Simulation summary

compound	space group	case	observed	method	result
intermetallic TaMn	Pm-3m	(111) surface plane, non-spin-polarized	-	r²SCAN	specific surface energy 3.73 J m⁻²
Al4GeC2	Cmcm	-	-	r²SCAN	D_calc 2.96 g/cm3; decomposition energy (negative if stable) 120 meV/atom; E_coh per atom 4.81 eV per atom
MnF2	Pbcn	-	MnF2 (rutile, P42/mnm): bulk modulus 89.81 GPa (298 K, adiabatic, Hill average from single-crystal elastic constants, ultrasonic pulse)	r²SCAN+U	B0 81 GPa
Rb2W2O3(O2)4·3H2O	P-1	-	-	r²SCAN	magnetization M 0.00 μB/atom
ZrNbFe2Ru2Sn2	P-4m2	-	-	r²SCAN+rVV10	mean atomic volume 15.8 A^3/atom
intermetallic TiTaCr	Cmcm	-	-	r²SCAN	D_calc 9.85 g/cm3; decomposition energy (negative if stable) 64 meV/atom; E_coh per atom 5.32 eV per atom; Fermi-level density of states 0.59 per eV per atom
titanium tantalum nitride TiTaN3	R3c	-	-	r²SCANh	magnetization M 0.00 μB/atom
silver hafnium iridium oxide Ag2HfIrO5	C2/m	-	-	r²SCAN	mean atomic volume 13.0 A^3/atom
zirconium tin selenide ZrSn2Se6	P-3m1	-	-	r²SCAN+rVV10	decomposition energy (negative if stable) 0 meV/atom
lanthanum chromium arsenide LaCr3As3	P21/m	-	-	r²SCAN+rVV10	magnetization M 0.00 μB/atom
intermetallic Fe4CoIr3	Im-3m	-	-	r²SCAN	formation energy per atom -0.17 eV per atom
manganese iron iridium oxide MnFe2IrO6	P-1	-	-	r²SCAN+U	site magnetic moment (max.) 3.92 μ_B; spontaneous magnetization 0.00 T; energy gain of the FM state over the most stable alternative spin configuration -75 meV per magnetic atom
yttrium titanium nitride YTiN	P-421m	-	-	r²SCAN	mean atomic volume 16.4 A^3/atom
TaPtCu	Pnma	(210) surface	-	r²SCAN	specific surface energy 1.97 J m⁻²
AlPO4	P-43n	-	-	r²SCAN+rVV10	magnetization M 0.00 μB/atom
Cu2RuTe3	Cmc21	-	-	r²SCAN+rVV10	formation energy per atom -0.11 eV per atom
Mn3Ga	Pm-3m	(221) surface	-	r²SCAN	specific surface energy 1.57 J m⁻²
K2Na2CdSbAs	R3m	-	-	HSE06	calculated bandgap 1.03 eV
aluminum bismuth phosphide Al5BiP4	Pmm2	-	-	r²SCAN+rVV10	mean atomic volume 21.6 A^3/atom
copper nickel oxide CuNiO3	R-3	-	-	r²SCAN	D_calc 6.19 g/cm3; decomposition energy (negative if stable) 23 meV/atom; E_coh per atom 4.25 eV per atom; Fermi-level density of states 0.35 per eV per atom
yttrium zinc tantalum nitride Y2Zn2TaN5	P1	-	-	r²SCAN	formation energy per atom -1.16 eV per atom
rhenium palladium phosphide RePdP2	Pmc21	-	-	r²SCAN+rVV10	D_calc 10.20 g/cm3; decomposition energy (negative if stable) 144 meV/atom; E_coh per atom 5.21 eV per atom; Fermi-level density of states 0.49 per eV per atom
AuGeSe3	P21/m	-	-	r²SCAN+rVV10	calculated smallest direct band-gap energy Eg,dir 0.76 eV
manganese thorium nitride MnTh2N3	Immm	-	-	r²SCAN	decomposition energy (negative if stable) -15 meV/atom
Cu2SiO4	R-3	-	-	r²SCAN+U	D_calc 4.64 g/cm3; decomposition energy (negative if stable) 117 meV/atom
nickel scandium gallium sulfide NiScGa2S5	P3m1	double counting: fixed, bands: pbesol, kelvin: 600	-	PBEsol+DMFT at 600 K with a fixed double counting, paramagnetic	DMFT-calculated electronic gap of the paramagnet 0.0 eV; DMFT mass enhancement 1/Z 2.89; DMFT Sommerfeld coefficient per mole of formula units 23.1 mJ/(mol K²); maximum persistent local moment μ_loc (one Cartesian component, paramagnetic DMFT) 0.54 μ_B; largest DMFT instantaneous local moment m_inst along the spin quantisation axis 1.05 μ_B
barium platinum oxide BaPt2O5	C2/c	-	-	r²SCAN	formation energy per atom -1.29 eV per atom
In3Te4I	C2	-	-	HSE06	calculated smallest direct band-gap energy Eg,dir 1.64 eV
Bi2PN	P-1	-	-	r²SCAN+rVV10	formation energy per atom -0.14 eV per atom
vanadium nitride VN	P63/mmc	non-spin-polarized	VN (B1, Fm-3m): bulk modulus 268 GPa (film on MgO substrate)	r²SCAN	B0 344 GPa
CaCO3	P-1	-	CaCO3 (R-3c): bulk modulus 74.7 GPa (adiabatic)	r²SCAN	B0 64 GPa
lithium manganese gallium telluride Li2Mn2GaTe5	C2	-	-	r²SCAN	formation energy per atom -0.65 eV per atom